First-principles data

According to PBEsol, YAuP2 (space group I-4m2) (on the lattice of YNiP2) has an electronic DOS in a window of about ±0.2 eV centered on the Fermi energy of 0.202 states/eV per atom, an average vF of 6.286 10⁵ m/s, a Drude plasma energy ħω_p averaged over directions of 4.059 eV, an ab-plane unscreened plasma frequency of 4.300 eV, an intraband plasma frequency ωp (E ∥ c) of 3.530 eV and a direction-averaged ρλ of 22.93 10⁻¹⁶ Ω m².

At the PBEsol+DMFT level, BaCo2F6 (space group P-31m) (+0.8% uniaxial strain along [11-20]) shows a largest lasting magnetic moment of any d shell in the paramagnetic regime of 2.933 μB and a maximum equal-time d-shell moment of 2.944 μB.

According to r2SCAN, CaCdCu4O6 (space group Pmm2) (remark: without LO-TO splitting) has an ω_max(Γ) of 612 cm-1.

According to PBEsol, Ag2AlCa2 (space group Immm, #71) has an a of 4.432 Å, a b lattice parameter of 5.776 Å, a unit cell dimension c of 9.103 Å, a density of 4.602 g/cc and a ⟨dNN⟩ of 2.853 Å.